Calculated properties

[rev-vdW-DF2//r²SCAN+rVV10] tetragonal α-cristobalite SiO2(101) slab covered by 2.4 OSi(CH3)3 and 2.4 OH per nm², etch step (*O)Si(CH3)3 + HF(g) + NH3(g) → (*O)SiF(CH3)2 + CH4(g) + NH3(g) (HF replacing CH3, with NH3 as the proton's relay), 1.63 nm² cell (remark: not checked against measurements; a better way to the gas may need less): energy required to desorb both product molecules into the gas phase = 0.61 eV